The etch step (*N)3Si(NH2) + HF(g) + H2O(g) → (*N)3SiF + H2O(g) + NH3(g) (HF replacing NH2, with H2O as the proton's relay) on β-Si3N4(10-10) slab capped with 4.5 NH2/nm² and 4.5 NH/nm² (lateral cell size: 1.32 nm²) was studied in rev-vdW-DF2//r2SCAN+rVV10 (remark: not checked against measurements; a proton is already shared or passed in the adsorbed state), where its combined adsorption energy E_ads of both molecules in the pre-reaction complex (negative if favourable) equals -1.74 eV.
Within HSE06-D3(BJ)//r2SCAN+rVV10, the etch step (*Ge)(*Si)SiF2 + HF(g) + H2O(g) → (*Ge)SiF3 + *SiH + H2O(g) (HF breaking the Si-Si back bond, with H2O as the proton's relay; once the site has reacted with 1 HF) on Si0.5Ge0.5(100)-2×1 with one H saturating the dangling bond of each dimer atom (at the Si (initially F 1.60/1.61 Å, Si 2.35 Å, Ge 2.39 Å) where the 2.35 Å bond breaks, 1.22 nm² cell area) (remark: not checked against measurements; one random arrangement of the alloy) is found to have a combined adsorption energy E_ads of both molecules in the pre-reaction complex (negative if favourable) of -0.74 eV, an overall reaction energy (isolated reactants to isolated products) of -1.09 eV, a reaction energy before product desorption (relative to isolated reactants) of -1.18 eV and a desorption energy of the gas-phase product of 0.09 eV.
Within ωB97M-V//r2SCAN+rVV10 with a CCSD(T) cluster correction, the etch step (*O)Si(CH3)3 + HF(g) + H2O(g) → *OH + H2O(g) + SiF(CH3)3(g) (HF breaking the last Si-O back bond, with H2O as the proton's relay) on methyl-capped low-cristobalite SiO2(101) with 2.4 trimethylsiloxyl groups and 2.4 OH per nm² (in-plane supercell area: 1.63 nm2) (remark: not checked against measurements) is found to have a combined adsorption energy of the two reactant molecules before reaction (negative = exothermic) of -1.29 eV, an overall reaction energy, separated reactants to separated products of -0.26 eV, a ΔE from separated reactants to adsorbed products, prior to desorption of -1.14 eV and a total desorption energy of both gaseous products of 0.88 eV.
The etch step (*Ge)2(*GeH)Ge(OH) + H2O(g) + NH3(g) → (*Ge)(*GeH)Ge(OH)2 + *GeH + NH3(g) (H2O breaking the Ge-Ge back bond, with NH3 as the proton's relay) on hydrogen-passivated Ge(100)-2×1 surface with one hydrogen atom on each dimer atom (lateral cell size: 1.28 nm²) was studied in rev-vdW-DF2//r2SCAN+rVV10 (remark: not checked against measurements), where its combined adsorption energy E_ads of both molecules in the pre-reaction complex (negative if favourable) equals -1.02 eV, its overall reaction energy (isolated reactants to isolated products) equals 0.43 eV, its reaction energy before product desorption (relative to isolated reactants) equals 0.06 eV and its desorption energy of the gas-phase product equals 0.37 eV.
Within rev-vdW-DF2//r2SCAN+rVV10, the etch step *Ga + *AsH + HCl(g) + H2O(g) → *Ga-Cl + *AsH-H + H2O(g) (HCl splitting its H-Cl bond over Ga and AsH, with H2O as the proton's relay) on As-dimer-terminated (2×2)-GaAs(100) with a single H on every dimer (in-plane supercell area: 1.28 nm2) (remark: not checked against measurements) is found to have a combined adsorption energy of the two reactant molecules before reaction (negative = exothermic) of -0.67 eV, an overall reaction energy, separated reactants to separated products of -0.70 eV, a ΔE from separated reactants to adsorbed products, prior to desorption of -1.00 eV and a desorption energy (E_des) of the gas-phase product of 0.30 eV.
Within r2SCAN+rVV10, the etch step (*Si)2(*SiH)Si(OH) + HF(g) + H2O(g) → (*Si)2SiF(OH) + *SiH2 + H2O(g) (HF breaking the Si-Si dimer bond, with H2O as the proton's relay) on Si(100)-(2×1), with one OH and one H on each dimer, and every OH on the same side of the row (1.18 nm² cell) (remark: not checked against measurements; the surface is metastable, as it has a lower form) is found to have a combined adsorption energy of the two reactant molecules before reaction (negative = exothermic) of -1.49 eV.